Calculated properties

When ordered YSc0.5Al0.5N2 (space group Cm, no. 8) is calculated with PET-OMat-S (machine-learned potential), the bulk modulus is 111 GPa. When Al4AsP3 (space group P-43m) is calculated with r2SCAN, the bulk modulus is 87 GPa. We ran r2SCAN on TiGeO4 (space group Cmmm, no. 65) and found that its bulk modulus is 241 GPa. When Ta3C2P (space group R32, no. 155) is calculated with PET-OMAD-S (machine-learned potential), the bulk modulus is 241 GPa.